Calculated properties

When HfLaAs₂ (R3̄m) is calculated with OFR2, the near-Fermi-level density of states (DOS, window half-width ≈ 0.2 eV) is 0.406 states/eV per atom and the ⟨vF⟩ is 5.976 10⁵ m/s.

When WNb₆C₂N₅ (P1) is calculated with DFT-HSE06, the near-Fermi-level density of states (DOS, window half-width ≈ 0.4 eV) is 0.265 states/eV per atom.

When a V_Al (q = 0) center in AlCu₂AgSc₄ (R3̄m) (vs. pure elements, 32 atoms/cell) is calculated with PET-OMat-S (machine-learned potential), the E_form is 1.71 eV.

When PtY₂Si (P2₁/m) is calculated with r²SCAN+SOC, the near-Fermi-level density of states (DOS, window half-width ≈ 0.2 eV) is 0.327 states/eV per atom.

When a Rh_Pt center (site 1 of 2) in Pt₃VS₈ (P3̄m1) (1 of 9 replaced) is calculated with rVV10, the energy of substitution is -0.06 eV.

We ran vdW-DF3-opt1 on a Hf_Zr center in Nb₂Zr₄C₃N₃ (C2/m) (1 of 12 replaced) (remark: doubtful: it includes the strain energy of another functional's geometry) and found that its energy of substitution is -0.13 eV.

When a neutral Ta vacancy (site 1 of 3) in Ta4NbVN6 (P-6) (36-atom cell, from the pure elements) is calculated with DFT-r2SCAN, the E_form is 4.95 eV.

When O substituting for N (next to 1 Y and 5 Zr) in YZr2N3 (I4/mmm) (1 in 15) is calculated with DFT-r2SCAN, the a-axis length is 3.314 angstrom, the cell length c is 14.01 angstrom, the average nearest-neighbor distance at the 6-coordinate dopant site is 2.426 angstrom and the relative variation of the volume per atom is 0.154 %.

We ran MACE-MPA-0 (machine-learned potential) on a Cd_Mg center in Pt₉YMg₂ (P4/mmm) (1 of 4 replaced) and found that its energy of substitution is 1.67 eV.

We ran DFT-r2SCAN on a (112̄0)-oriented PuCaO₄ surface (R3̄m) (t_film = 5.8 Å) and found that its total magnetic moment per atom is 0.33 Bohr magnetons per atom.

When Cu₃Na₃P₂Se₈ (P1) is calculated with DFT-r2SCAN, the D_calc is 4.161 g/cc, the average nearest-neighbor distance ⟨dNN⟩ is 2.380 angstrom, the a-axis length is 6.474 angstrom, the cell parameter along the b axis is 6.589 angstrom, the cell length c is 8.929 angstrom and the average bond length from Se to its 2 closest atoms is 2.324 angstrom.

When a (112̄0)-oriented GaTi₆N surface (R3̄) (t_film = 11.5 Å) is calculated with DFT-r2SCAN, the γ_surf is 2.33 J/m².

We ran HSE12s on a (110) film of Al₅CuRu₄ (approx. thickness: 9 Å, orientation: {310} (parent cubic basis), substitution: Ir for outermost Ru) and found that its near-Fermi-level density of states (DOS, window half-width ≈ 0.2 eV) is 0.255 states/eV per atom.

We ran DFT-r2SCAN on a Hᵢ (q = 0) center in ZnPt₉Sc₂ (P4/mmm) (vs. pure elements, 24 atoms/cell) and found that its E_form is 0.41 eV.

We ran optB86b-vdW on a vanadium atom occupying a Ti lattice site (site 1 of 2) in hexagonal TiBaO₃ (1 of 6 replaced) (remark: doubtful: it includes the strain energy of another functional's geometry) and found that its energy of substitution is 2.34 eV.

We ran r²SCAN+D3(BJ) on a sheet of Sn₃TaS₆Se₂ (Pm) (1L nanosheet) and found that its ΔEf is -0.61 eV atom⁻¹.

We ran DFT-PBEsol on Pt₂CoFe (Pmmm) and found that its ΔEf is -0.14 eV atom⁻¹.

When Cu₂Pt₃ (P3̄m1) is calculated with r²SCAN+SOC, the near-Fermi-level density of states (DOS, window half-width ≈ 0.4 eV) is 0.737 states/eV per atom.

We ran r²SCAN+rVV10 on a v_O (q = 0) center (2-fold site) in VPbO₃Cl (Pnma) (vs. pure elements, 48 atoms/cell) (remark: doubtful: it includes the strain energy of another functional's geometry) and found that its E_form is 2.97 eV.

We ran SOGGA on a Nᵢ (q = 0) center in Pd₁₂Sr (Immm) (cell size N_atoms = 26) and found that its near-Fermi-level density of states (DOS, window half-width ≈ 0.4 eV) is 1.309 states/eV per atom.

When MoTa₃W₅ (Imm2) is calculated with MACE-MPA-0 (machine-learned potential), the bulk modulus K is 327 GPa.

We ran MACE-MPA-0 (machine-learned potential) on a (1 1 0)-oriented double perovskite CdBa₂TeO₆ surface (t_film = 8.8 Å) and found that its γ_surf is 0.91 J/m².

When a V_In (q = 0) center (site 2 of 2) in Ga₂In₃Sc₃N₈ (C2/m) (vs. pure elements, 48 atoms/cell) is calculated with PET-OMat-S (machine-learned potential), the E_form is 3.04 eV.

We ran DFT-r2SCAN on a Hg_Se (q = 0) center (next to 1 Mg and 3 Zn) in ZnHgMgSe₃ (P3m1) (vs. pure elements, 24 atoms/cell) and found that its E_form is 3.49 eV.